First-principles data

unmodified anatase TiO2(101), reaction Ti* + 2 In(CH3)3(g) → [2 In in Ti's place, with 2 CH3 adsorbed]* + Ti(CH3)4(g) at a top Ti atom (originally bonded to 5 O), surface area of 1.55 nm² per cell by r2SCAN+rVV10 (remark: not checked against measurements; a state may be metastable) → conversion-step reaction energy (negative = exothermic) 1.72 eV
ZrO2(-111) (monoclinic phase, bare surface), reaction Zr* + GeCl4(g) → [1 Ge in Zr's place]* + ZrCl4(g) at a top Zr atom (originally bonded to 6 O), surface area of 1.33 nm² per cell by r2SCAN+rVV10 (remark: not checked against measurements) → conversion-step reaction energy (negative = exothermic) 2.30 eV